| compound | space group | system | functional | remark | Ea for diffusion at constant cv [eV] |
|---|---|---|---|---|---|
| vanadium(III) nitride | P-6m2 | vacancy-assisted Ge migration, substituting for V, as a complex with a vacant V site | RPBE on r2SCAN geometries | the same calculation in r2SCAN missed its lab check; a structure wasn't relaxed in its final electronic state | 2.13 |
| zirconium(IV) carbide | Fm-3m | vacancy-assisted Pt migration, on the C sublattice, in a pair with one C vacancy | RPBE on r2SCAN geometries | the same calculation in r2SCAN missed its lab check | 2.92 |